r²SCAN+rVV10 predicts that Cu5 supported on Si(100)-2×1 saturated with NH2 and H (one of each per dimer, all NH2 on the same side of the row) (lowest-energy 2D structure, lying flat) (remark: an atom lies within the surface) has a d_min(Cu-Cu) in the cluster of 2.37 Å, a shortest adsorbate–H(surface) distance of 1.65 Å, a cluster charge by Bader (QTAIM) partitioning of 0.30 e, a net Hirshfeld spin moment of the cluster of 0.3 Bohr magnetons and an E_adh, frozen free-cluster reference (positive = bound) of 6.40 eV.
r²SCAN+rVV10 gives Cu_5 on NH-terminated TiN(111), NH filling every site of the next N layer (most stable isomer not lying flat on the surface) (remark: an idealized termination) a d_min(Cu-Cu) in the cluster of 2.30 Å, a shortest adsorbate–N(surface) distance of 2.05 Å, a cluster charge by Bader (QTAIM) partitioning of 0.62 e, a net Hirshfeld spin moment of the cluster of 0.0 Bohr magnetons and an E_adh, frozen free-cluster reference (positive = bound) of 3.66 eV.